Computed values

## Si(001)-(2×1) slab with the remaining surface sites passivated by hydrogen, band of the Si-Cl stretch of Cl bonded to Si (mixed with the motion of the slab's own bonds; one mode per cell) at the reacting site before the step Cl* + H* → HCl(g) (with one atom from each of two neighbouring top atoms that aren't dimerised (SiH-Cl and GeH-H); each site atom also has an outer H), 2.4 nm² cell
GGA-PBEsol results
remark: not checked against measurements
IR band intensity per simulation cell (electric field along the surface normal): 21 km/mol

## α-cristobalite SiO2(101) with 4.9 single silanols per nm², band of the rock of CH3 bonded to N (mixed with the antisymmetric deformation of CH3 bonded to N; the highest in wavenumber of 3 such; one mode per cell) at the reacting site after the step O-H* + Mo(NtBu)2(NMe2)2 → O-Mo(NtBu)2(NMe2)* + HNMe2, 1.6 nm² cell
GGA-PBEsol results
remark: not checked against measurements; the product may have lower forms; rough, from few k-points
in-plane IR intensity per cell (x + y): 41 km/mol